Crystal & Symmetry & Case & Theory & Remark & Result \\
\hline
half-Heusler BiPdDy & - & H in an interstitial position (H$_{\mathrm{i}}$) & hybrid DFT (HSE06) & 4f levels left out & (0/-) CTL above the VBM 0.00 eV; (0/-) CTL below the CBM 0.24 eV \\
LaPS & Pnma & As on S's site, site 4c at 0.01 0.25 0.31, in the growth that favours it most & r²SCAN with HSE06 band edges & - & E$_{form}$ (E$_{F}$ at midgap) 1.15 eV \\